Simulation summary

HSE06 gives Mg2SbN3 (C2/m) an energy of formation of -0.39 eV per atom.
r2SCAN predicts that Cu2Cr3TiSe8 (R-3m) has an energy of formation of -0.82 eV per atom.
r2SCAN gives ThB₂C (R3̄m) an energy of formation of -0.59 eV per atom.
r2SCAN gives KLi3PbO4 (P-1) an energy of formation of -1.68 eV per atom.
HSE06 gives thorium oxytelluride (P4/nmm) an energy of formation of -2.81 eV per atom.
r2SCAN gives Sr₂La₂O₅ (Cmcm) an energy of formation of -3.31 eV per atom.
r2SCAN gives Mn₂ScO₆ (P4₂/mnm) an energy of formation of -2.27 eV per atom.
r2SCAN+rVV10 gives In₅Se₈ (F4̄3m) an energy of formation of -0.59 eV per atom.